PtV2S6 [C2/m] by r2SCAN+rVV10 → Pt 5d PDOS at E_F (states/eV/Pt atom) 0.44, V 3d PDOS at E_F (states/eV/V atom) 0.28, S 3p PDOS at E_F (states/eV/S atom) 0.079
CaBiO(CO3)F [Pcca, No. 54] by r2SCAN meta-GGA → conduction-band density-of-states effective mass 0.92 m_0, 300 K effective density of conduction-band states N_C 2.2e+19 per cm³, energy difference between the first and second conduction bands 0.38 eV, hole mass 9.8 m_0, m_dh* 8.1 m_0, effective density of states in the valence band at 300 K 5.8e+20 per cm³
SrCaPtAu [F-43m, No. 216] by r2SCAN meta-GGA → Bader volume averaged over Sr sites 17.6 Å^3, Bader volume averaged over Ca sites 13.9 Å^3, Bader volume averaged over Pt sites 33.5 Å^3, Bader volume averaged over Au sites 31.3 Å^3
SrTh(BO3)2 [R-3, No. 148] by r2SCAN meta-GGA → abs(C_Q) for Th 2104 MHz, highest ν_NQR(Th) 631 MHz, V_zz at the B nucleus 2.67 ×10²¹ V/m², boron electric field gradient (EFG) asymmetry parameter 0.00, abs(C_Q) for B 2.62 MHz, highest ν_NQR(B) 1.31 MHz
Mn4GaAl3 [Pmmm, No. 47] by r2SCAN meta-GGA → second-order elastic constant C44 93.5 GPa, second-order elastic constant C55 113 GPa, second-order elastic constant C66 113 GPa
Ba6Pt2AgAu [R3, No. 146] by r2SCAN meta-GGA → Ba 5d PDOS at E_F (states/eV/Ba atom) 0.46, Pt 5d PDOS at E_F (states/eV/Pt atom) 0.046, Ag 4d PDOS at E_F (states/eV/Ag atom) 0.010, Au 5d PDOS at E_F (states/eV/Au atom) 0.014
Tl2Pa2Se5 [Cmce] by r2SCAN+rVV10 shifted to the HSE06 gap → long-wavelength refractive index 3.09, optical dielectric constant 9.58, index of refraction n for 589 nm light 3.11, birefringence in the long-wavelength limit 0.384, Δn at 589 nm 0.051, E_onset (direct absorption, α = 1/μm) 1.23 eV
SrPdP2O7 [Imma, No. 74] by r2SCAN meta-GGA → P–O nearest-neighbor distance 1.48 Å, Pd–O nearest-neighbor distance 2.03 Å, Sr–O nearest-neighbor distance 2.47 Å
Zr5NbFe4 [P4/mmm, No. 123] by r2SCAN meta-GGA → net magnetic moment μ 0.00 μ_B/atom
BaGdO3 [R-3c, No. 167] by r2SCAN meta-GGA → optical absorption per unit volume of a small spherical particle in water between 400 and 700 nm 18 μm²/μm³, optical absorption per unit volume of a small spherical particle in water between 700 and 1350 nm 36 μm²/μm³
Pb2Cu(OH)4Cl2 [P4mm, No. 99] by r2SCAN+rVV10 → m_e* (∥ ab) 17 m_0, effective mass of electrons along the crystallographic c axis 15 m_0
ScZr4N [C2/c, No. 15] by r2SCAN meta-GGA → second-order elastic constant C11 169 GPa, second-order elastic constant C12 74.3 GPa, second-order elastic constant C13 48.7 GPa, second-order elastic constant C22 171 GPa, second-order elastic constant C23 93.7 GPa, second-order elastic constant C33 166 GPa
K2LaCdF8 [Pmmm, No. 47] by r2SCAN meta-GGA → 4d-projected electron count per Cd site in the occupied bands 10, normalized first moment of the occupied Cd 4d projected density of states about the VBM -4.77 eV, 2p-projected electron count per F site in the occupied bands 5.6, normalized first moment of the occupied F 2p projected density of states about the VBM -1.42 eV
InZr4S8 [R-3m, No. 166] by r2SCAN+rVV10 → rigidity modulus 24.1 GPa, Young's modulus of elasticity 51.5 GPa, Poisson ratio (ν) 0.07, calculated density 3.78 g/cm^3, bulk modulus 10.5 GPa, A^U 5.4
Sr2Ca6Ir [Fm-3m] by r2SCAN meta-GGA → incompressibility 17 GPa
BaAg9Zn3 [C2/m, No. 12] by r2SCAN meta-GGA → mean Bader charge on barium atoms 1.28 e, mean Bader charge on silver atoms -0.20 e, mean Bader charge on zinc atoms 0.17 e